crystal & case & theory & remark & result \\
\hline
amorphous InGaO_x (In/Ga = 1/5) & Ga atom (bonded to 5 O at 1.82 to 2.25 Å), quenched structure 6, no defects & HSE06 on r2SCAN geometries & such values missed their lab check; a learned potential made the glass & ⁷¹Ga QCC (C_Q) 27.6 MHz \\
amorphous GaZnO_x (Ga/Zn = 5/1) & Ga atom (bonded to 5 O; 3.21 Å from the defect) at an O vacancy (charge 0; the missing O was bonded to 2 Ga and 1 Zn; nearest metals Zn at 1.6 Å, Ga at 1.7 Å, Ga at 1.7 Å, Ga at 3.2 Å and Ga at 3.7 Å) & r2SCAN meta-GGA & such values missed their lab check; a learned potential made the glass & ⁷¹Ga QCC (C_Q) 8.8 MHz; quadrupolar asymmetry 0.50 \\